First-principles data

[HSE] a Si vacancy near the interface of pseudomorphic Ge on Si(001), 4.8 Å into the Si from interface 1, at a site bonded to 4 Si (remark: one site in one model; one charge is only metastable; this method missed its lab check; includes rebonding): E − Ev of Ge for the vertical -1 → -2 transition = 0.26 eV, ionic relaxation energy in charge state -2 after a vertical transition from charge state -1 = 0.37 eV, E − Ev of Ge for the vertical -2 → -1 transition = -0.27 eV, ionic relaxation energy in charge state -1 after a vertical transition from charge state -2 = 0.17 eV, mass-weighted structural difference between the equilibrium geometries in charge states -1 and -2 = 7.0 amu^½ Å